Computed values

[r²SCAN] TiNbCo10 [C2/m] (remark: doubtful): mass density = 8.729 g/cm3, mean nearest-neighbor separation = 2.450 angstrom, lattice parameter a = 7.052 angstrom, b = 7.148 angstrom, c = 5.785 angstrom, angle between the a and c axes of the conventional cell = 107.7 degrees